DFT results

P6$_{3}$/mmc Ti$_{2}$GaN (0001) deposited on P6$_{3}$/mmc Ti$_{2}$AlN (0001); r²SCAN+rVV10; ideal work of separation: 5.41 J/m²; minimum distance across the interface d$_{min}$: 2.75 Å; contact potential difference Φ(film) − Φ(substrate): -0.66 eV
film of AuRu on a-HfO$_{2}$; r2SCAN (remark: a learned potential made the glass); vacuum work function of the electrode cleaved from the insulator: 4.864 eV; unrelaxed work of adhesion: 0.593 J/m²
P6$_{3}$/mmc La (0001)/P6$_{3}$/m Si$_{3}$N$_{4}$ (0001); r²SCAN+rVV10 with HSE06 band edges (remark: this method failed a lab check: a barrier's change between two metals on one substrate); electron barrier height: 3.51 eV; hole barrier height: 2.28 eV
Fd$\bar{3}$m Ge (100) deposited on Fd$\bar{3}$m Si (100), lattice match 2; r²SCAN+rVV10 with dielectric-dependent hybrid r²SCAN band edges; barrier height for holes going from the film to the substrate: 0.74 eV [experimental value: the interface of Si with Ge: valence band offset = 0.74 eV (in size, Ge grown on Si, not strain-free)]